Computed values

With r²SCAN shifted to the HSE06 gap, we obtain for BaAl4As2O12 (space group I4/m, tetragonal) a refractive index at long wavelengths of 1.78, an electronic permittivity of 3.18, a refractive index at 589 nm of 1.80, a birefringence at long wavelengths of 0.022, a birefringence at 589 nm of 0.021 and a Abbe number of 66.
Calculations on CaCu3In2 (space group Cmcm, orthorhombic) with DFT (r2SCAN) yield a mean Bader charge (Ca) of 1.41 e, a mean Bader charge (Cu) of -0.47 e and a mean Bader charge (In) of 0.00 e.
With r²SCAN shifted to the HSE06 gap + spin-orbit coupling, we obtain for BiSbCl (space group C2/m) a refractive index at 589 nm (nearly perpendicular to the bc plane) of 3.71, a refractive index at 589 nm (at 5° from c) of 4.02 and a refractive index at 589 nm (along b) of 4.28.
Calculations on Sr2YMoO6 (space group C2/m, monoclinic) with r²SCAN+U yield a field gradient Vzz (Sr) of -3.45 ×10²¹ V/m², a field gradient's asymmetry (Sr) of 0.08, a quadrupole coupling size (Sr) of 25.4 MHz, a highest NQR line (Sr) of 4.24 MHz, a field gradient Vzz (Y) of 4.26 ×10²¹ V/m² and a field gradient's asymmetry (Y) of 0.90.